TaN (Fm-3m), free-standing 2.92 nm thick (111) film, 23 atomic layers, both faces Ta-terminated by r2SCAN → optimized spacing between layers 1 and 2, counted from the top surface 1.185 Å, optimized spacing between layers 2 and 3, counted from the top surface 1.240 Å, optimized spacing between layers 3 and 4, counted from the top surface 1.276 Å